First-principles data

We ran r²SCAN+U+rVV10 on NiF4 (space group C2/m) and found that its heat of formation is -1.33 eV atom⁻¹.
We ran r²SCAN+rVV10 on CH3O7PrS (space group P43, no. 78) and found that its heat of formation is -1.81 eV atom⁻¹.
We ran DFT-r2SCAN on Zr2RhAu (space group P4/mmm, no. 123) and found that its heat of formation is -0.64 eV atom⁻¹.
We ran DFT-r2SCAN on Y2Au8Ga (space group Immm, no. 71) and found that its heat of formation is -0.55 eV atom⁻¹.
When Ag3InHfTe4 (space group P-43m, no. 215) is calculated with r²SCAN+rVV10, the heat of formation is -0.28 eV atom⁻¹.
When FrGdTe2 (space group R-3m) is calculated with r²SCAN+rVV10, the heat of formation is -1.61 eV atom⁻¹.
We ran DFT-r2SCAN on LaY2Ni4Al2 (space group C2/m) and found that its heat of formation is -0.52 eV atom⁻¹.
We ran DFT-r2SCAN on FeZr2S4 (space group Cm, no. 8) and found that its heat of formation is -1.51 eV atom⁻¹.
When La2Ni4RhSb3 (space group P-4m2, no. 115) is calculated with DFT-r2SCAN, the heat of formation is -0.65 eV atom⁻¹.
When Ba2Ag4In3Sn (space group P-4m2, no. 115) is calculated with DFT-r2SCAN, the heat of formation is -0.36 eV atom⁻¹.
We ran DFT-r2SCAN on Ac(CN2)F (space group Cmcm, no. 63) and found that its heat of formation is -1.94 eV atom⁻¹.
We ran r²SCAN+rVV10 on CsHoSiS4 (space group P212121, no. 19) and found that its heat of formation is -1.69 eV atom⁻¹.